Simulation summary

Q: What does r²SCAN give for BaCaPtGa (Amm2)?
A: The compression modulus is 27 GPa.

Q: What does r²SCAN give for MgAu4Zn3 (P4/mmm)?
A: The elastic shear modulus is 24.7 GPa, the Young's modulus (Y) is 69.4 GPa, the Poisson's ratio (μ) is 0.40, the crystal density is 13.1 g/cm3, the incompressibility K is 121 GPa and the universal anisotropic index is 7.8.

Q: What does r²SCAN give for Sc2Sn (Pnma)?
A: The magnetic moment per atom is 0.04 μ_B/atom.

Task: estimate the r²SCAN+rVV10 result for Ba3GeN (C2/m).
Answer: energy spacing of the two uppermost valence bands 0.47 eV

Task: estimate the r²SCAN result for Sr2ZnSi2O7 (P-421m).
Answer: avg. Bader charge (Sr) 1.67 e, avg. Bader charge (Zn) 1.35 e, avg. Bader charge (Si) 3.30 e and avg. Bader charge (O) -1.61 e

Q: What does r²SCAN give for CaPd2Al5 (Immm)?
A: The N(E_F) is 0.29 per eV per atom.

Q: What does r²SCAN give for NASICON-type AgHf2(PO4)3?
A: The incompressibility K is 124 GPa.

Task: estimate the r²SCAN result for PtAuBi (F-43m).
Answer: Im ε_inter at ħω = 0.5 eV 11, Im ε_inter at ħω = 0.75 eV 21, Im ε_inter at ħω = 1 eV 36, Im ε_inter at ħω = 1.25 eV 33, Im ε_inter at ħω = 1.5 eV 18 and Im ε_inter at ħω = 2 eV 16

Q: What does r²SCAN give for Ti3PdPtIn3 (P-6)?
A: The magnetic moment per atom is 0.07 μ_B/atom.

Q: What does r²SCAN give for Pt3In2Ga2 (C2/m)?
A: The Im ε_inter at ħω = 3 eV is 12 and the Im ε_inter at ħω = 5 eV is 8.6.

Q: What does r²SCAN give for Ti6RuSi2 (P-62m)?
A: The nearest-neighbour Ti–Ru distance is 2.48 Å and the nearest-neighbour Ti–Si distance is 2.69 Å.

Task: estimate the r²SCAN result for Ba5SrO6 (C2/m).
Answer: hole band mass in a direction inclined at 35° to [001] 0.49 m_0, m_h* (35° from a*) 3.6 m_0 and effective hole mass parallel to b 4.0 m_0

Q: What does r²SCAN+rVV10 shifted to the HSE06 gap give for Rb3NpS4 (P2/c)?
A: The calculated absorption threshold measured from the band-gap energy is 0.05 eV, the lowest photon energy with direct absorption coefficient α_dir ≥ 10 μm⁻¹ is 1.35 eV, the direct absorption coefficient at 589 nm is 11 per μm and the ideal solar cell efficiency for a 0.5 μm thick absorber with direct absorption only is 31.3 %.

Task: estimate the GW (G₀W₀@r²SCAN) result for Ba2Y2O5 (C2/m).
Answer: calculated minimum direct band gap 5.01 eV, Z(VBM) 0.76, quasiparticle renormalization factor Z at the CBM 0.84, calculated E_g (with SOC) 4.84 eV and calculated smallest direct gap including spin–orbit coupling (SOC) 5.02 eV

Q: What does r²SCAN give for RhInBi (F-43m)?
A: The mean energy of the filled bismuth 6s states measured from the Fermi level is -11.22 eV, the number of electrons in occupied 6p states per Bi atom is 3.0 and the mean energy of the filled bismuth 6p states measured from the Fermi level is -3.59 eV.

Task: estimate the r²SCAN shifted to the HSE06 gap result for PbFePtO6 (P-3).
Answer: calculated absorption threshold measured from the band-gap energy 0.41 eV, lowest photon energy with direct absorption coefficient α_dir ≥ 10 μm⁻¹ 1.59 eV, direct absorption coefficient at 589 nm 46 per μm and ideal solar cell efficiency for a 0.5 μm thick absorber with direct absorption only 20.5 %

Q: What does r²SCAN+rVV10 give for BiSc6Te5 (C2/m)?
A: The bare Drude plasma energy is 4.08 eV, the minimum unscreened ħω_p over polarizations is 3.73 eV, the energy of the lowest-lying plasmon is 16.87 eV, the fraction of incident sunlight absorbed by an opaque specimen is 55 %, the visible light transmittance of a 10 nm film is 57 % and the spectral width of the hyperbolic regime is 0.00 eV.

Task: estimate the r²SCAN result for Sr2NpVO6 (P21/c).
Answer: stiffness matrix element C11 235 GPa, stiffness matrix element C12 117 GPa, stiffness matrix element C13 111 GPa, stiffness matrix element C22 226 GPa, stiffness matrix element C23 98.4 GPa and stiffness matrix element C33 243 GPa

Q: What does r²SCAN+U+rVV10 give for Cs2MoBrCl5 (I4mm)?
A: The in-plane (ab) electron effective mass is 2.0 m_0.

Q: What does HSE06 give for Ba5Ru3O12 (Pnma)?
A: The calculated energy gap is 1.83 eV.

Q: What does r²SCAN give for LaPt7Sb2P2 (I4/mmm)?
A: The number of electrons in occupied 5s states per Sb atom is 1.8, the mean energy of the filled antimony 5s states measured from the Fermi level is -9.25 eV, the number of electrons in occupied 5p states per Sb atom is 3.1, the mean energy of the filled antimony 5p states measured from the Fermi level is -3.42 eV, the number of electrons in occupied 3p states per P atom is 3.4 and the mean energy of the filled phosphorus 3p states measured from the Fermi level is -5.35 eV.

Task: estimate the r²SCAN+rVV10 result for AgTa4S8 (Pm).
Answer: ρλ along the worst axis 692 ×10⁻¹⁶ Ω m²

Task: estimate the r²SCAN+rVV10 result for KNa5P2 (Immm).
Answer: effective mass of electrons 0.14 m_0

Q: What does r²SCAN give for FeRh3Ga4 (P4/mmm)?
A: The E_form is -0.54 eV/atom.

Task: estimate the r²SCAN result for the 193Ir Mössbauer spectrum of MnRhIr2 (P4/mmm).
Answer: Ir Mössbauer isomer shift with respect to iridium metal 0.63 mm/s

Task: estimate the r²SCAN+U+rVV10 result for BiCrI6 (C2).
Answer: local magnetic moment on Cr 3.19 Bohr magnetons

Q: What does r²SCAN give for Ba(SeH)F (Amm2)?
A: The abs(C_Q) for H is 0.118 MHz, the maximum hydrogen nuclear quadrupole resonance (NQR) frequency is 0.088 MHz, the selenium electric field gradient (V_zz) is 40.7 ×10²¹ V/m², the Se-site field-gradient asymmetry parameter is 0.03, the fluorine electric field gradient (V_zz) is -1.73 ×10²¹ V/m² and the F-site field-gradient asymmetry parameter is 0.25.

Q: What does r²SCAN give for the 119Sn Mössbauer spectrum of Ca6Pd5Sn (Immm)?
A: The Sn Mössbauer isomer shift with respect to CaSnO3 or SnO2 is 2.14 mm/s.

Q: What does r²SCAN shifted to the HSE06 gap give for HgCd3F8 (Pm-3m)?
A: The lowest photon energy with direct absorption coefficient α_dir ≥ 10 μm⁻¹ is 5.73 eV, the direct absorption coefficient at 589 nm is 0.00 per μm and the ideal solar cell efficiency for a 0.5 μm thick absorber with direct absorption only is 0.0 %.

Q: What does r²SCAN give for HfNiPdZn (I-4m2)?
A: The ⟨V_Bader⟩(Hf) is 12.9 Å^3, the ⟨V_Bader⟩(Ni) is 14.4 Å^3, the ⟨V_Bader⟩(Pd) is 18.4 Å^3 and the ⟨V_Bader⟩(Zn) is 13.2 Å^3.

Task: estimate the r²SCAN result for LaMnFeGe2 (I-4m2).
Answer: avg. Bader charge (La) 1.48 e, avg. Bader charge (Mn) 0.45 e, avg. Bader charge (Fe) 0.13 e and avg. Bader charge (Ge) -1.03 e

Task: estimate the r²SCAN+rVV10 result for NaAcS2 (I4_1/amd).
Answer: energy spacing of the two uppermost valence bands 0.00 eV